Simulation summary

Crystal & Symmetry & System & Method & Result & observed \\
\hline
LuCuAsO & P4/nmm & - & r2SCAN & formation energy from the elements -1.84 eV atom⁻¹ & - \\
orthorhombic Tb$_{3}$As$_{2}$S & Immm, #71 & - & Meep, on r²SCAN+rVV10 & wire grid polarizer contrast ratio at 193 nm 26.4 dB; WGP transmittance at 193 nm 29 % & - \\
cubic PtGe$_{2}$ & Fm-3m, #225 & (110) surface & r2SCAN & E$_{surf}$ 0.78 J m⁻² & - \\
AcAgOS & P4/nmm & - & r2SCAN & shear elastic modulus 36 GPa; Young's modulus E 94 GPa & - \\
trigonal Tl$_{2}$WO$_{4}$ & P-3m1, #164 & - & r²SCAN+rVV10 & formation energy from the elements -1.75 eV atom⁻¹ & Tl2WO4 (phase not stated): formation enthalpy = -1159 kJ/mol, or -1.716 eV/atom (298 K) \\
orthorhombic La$_{3}$NS$_{3}$ & Pnma, #62 & (100) surface & r2SCAN & ionization energy 4.90 eV & - \\
orthorhombic HoFeCo & Imma, #74 & (110) surface & r2SCAN & work function Φ 3.27 eV & - \\
cubic Hg$_{4}$SeS$_{3}$ & P-43m, #215 & - & r2SCAN & magnetic moment per atom 0.00 Bohr magnetons per atom & - \\
cubic LiBC$_{4}$N$_{4}$ & P-43m, #215 & - & DD-r²SCANH & offset of the lowest direct gap above the band gap computed with DD-r²SCANH 0.13 eV & - \\
monoclinic CsRb$_{2}$BP$_{2}$ & C2/c, #15 & - & r2SCAN & optical dielectric constant calculated with r2SCAN 4.14 & - \\
monoclinic Rh$_{2}$InAs & P2$_{1}$/c, #14 & - & r2SCAN & r2SCAN resistivity of a square wire of width 8 nm at 300 K, including any spin-orbit correction 29.6 uOhm cm; r2SCAN Drude scattering time τ of electrons at 300 K, including any SOC correction 11.9 fs; phonon contribution to the resistivity at 77 K from Ziman's formula with the r2SCAN functional and any spin-orbit coupling (SOC) correction 6.07 uOhm cm; unscreened plasma frequency (r2SCAN, spin-orbit corrected where applicable) 3.38 eV; (1/ρ)(dρ/dT) of the phonon-limited resistivity at 300 K in r2SCAN with any SOC correction 0.358 % per K; ratio of the largest to the smallest principal resistivity 3.76 & - \\
La3CoZn & C2/m & - & PBEsol & phonon contribution to the resistivity at T = 300 K along the best-conducting axis 109.02 uOhm cm; ratio of the largest to the smallest principal resistivity 1.55; phonon contribution to the electrical resistivity at 77 K (Ziman formula) 30.18 uOhm cm; temperature coefficient of resistivity (TCR) due to electron-phonon scattering at 300 K 0.341 % per K; Drude relaxation time at 300 K 6.0 fs; PBEsol plasma energy 2.44 eV & - \\
hexagonal Mg$_{2}$IrAl & P6$_{3}$/mmc, #194 & - & r2SCAN & atomic volume 17.4 Å3/atom & - \\
α-Bi2O2(SeO3) & Aem2 & - & r²SCAN+D4 & shear elastic modulus 25 GPa; Young's modulus E 64 GPa & - \\
cubic PtP$_{3}$ & Im-3, #204 & - & r2SCAN & shear elastic modulus 76 GPa; Young's modulus E 194 GPa & - \\
monoclinic Tb$_{5}$Te$_{6}$ & C2/m, #12 & (010) surface & r²SCAN+rVV10 & E$_{surf}$ 0.54 J m⁻² & - \\